BaTi3Bi4 (space group Fmmm) by r2SCAN+rVV10 → imaginary dielectric function ε_2 (interband only) at 3 eV 13, imaginary dielectric function ε_2 (interband only) at 5 eV 9.9
Ti4ZnPN2 (space group P-6m2) by r²SCAN → electric field gradient V_zz at Zn -9.53 ×10²¹ V/m², EFG asymmetry parameter η at the Zn site 0.00, Zn NQCC (absolute value) 28.1 MHz, highest nuclear quadrupole resonance frequency of zinc 8.43 MHz, electric field gradient V_zz at P -2.82 ×10²¹ V/m², EFG asymmetry parameter η at the P site 0.00
K3Sr2PtO6 (space group C2/m) by r²SCAN → mean Bader charge on potassium atoms 0.81 e, mean Bader charge on strontium atoms 1.56 e, mean Bader charge on platinum atoms 1.67 e, mean Bader charge on oxygen atoms -1.21 e
LiY2PtO6 (space group P21/c) by r²SCAN → m_e* (DOS) 8.1 m_e, conduction-band effective DOS at 300 K 5.8e+20 cm^-3, ΔE to next CB (same spin) 0.00 eV, effective mass (holes) 4.5 m_e, effective hole mass for density of states calculations 8.5 m_e, 300 K effective density of valence-band states N_V 6.2e+20 cm^-3